DFT results

3C-SiC (F-43m, no. 216), Pt-for-Si substitution, charge state +1, 1 unpaired electron, free-carrier scattering neglected, defect concentration 1 × 10²⁰ cm⁻³, T = 300 K, RTA | r2SCAN + T-matrix and Boltzmann transport (remark: this method missed its lab check on dopants that give free carriers; the defect's scattering is probably a little low; leaves out scattering by the defect's spin or reorientation; rough, as its electronic state depends on the k-points; sensitive to a small gap between the defect's levels) | frequency below which phonons carry 50% of the heat 8.9 THz | phonon mean free path ℓ at which the normalised accumulated κ is 50% 38 nm
sphalerite ZnTe, tellurium monovacancy (V_Te), +2 charge state, 1 × 10²⁰ defects per cm³, at 300 K within the relaxation time approximation, excluding scattering by free carriers | r2SCAN + T-matrix and Boltzmann transport (remark: this method missed its lab check on dopants that give free carriers; the defect's scattering is probably a little low; a lower structure may have been missed; this charge state may not be the stable one) | frequency below which phonons carry 50% of the heat 0.86 THz | phonon mean free path ℓ at which the normalised accumulated κ is 50% 140 nm
alpha-Al2O3, vanadium-for-Al substitution, RTA at 300 K, 1×10^20 uncharged defects per cm³, each with 2 unpaired electrons | r2SCAN + T-matrix and Boltzmann transport (remark: this method missed its lab check; leaves out scattering by the defect's spin or reorientation) | frequency below which phonons carry 50% of the heat 4.7 THz | phonon mean free path ℓ at which the normalised accumulated κ is 50% 55 nm
zinc-blende GeSi (F-43m), W on Si's site, ordered model, charge -1, 1 unpaired electron, no free-carrier scattering, 1e20 defects/cm³, 300 K, relaxation-time approximation | HSE06 (partly with r2SCAN force constants) + T-matrix and Boltzmann transport (remark: the same calculation in r2SCAN missed its lab check on dopants that give free carriers; leaves out scattering by the defect's spin or reorientation; from a small supercell, whose images affect the defect strongly; the real, disordered material conducts heat much less well; the force constants are rough) | frequency below which phonons carry 50% of the heat 1.4 THz | phonon mean free path ℓ at which the normalised accumulated κ is 50% 370 nm
monoclinic Ga2O3, Mn-for-Ga substitution, Ga octahedral site, charge state 0, 4 unpaired spins, defect density 1×10²⁰ cm⁻³, 300 K, relaxation-time approximation | r2SCAN + T-matrix and Boltzmann transport (remark: this method missed its lab check; leaves out scattering by the defect's spin or reorientation) | frequency below which phonons carry 50% of the heat 2.2 THz | phonon mean free path ℓ at which the normalised accumulated κ is 50% 78 nm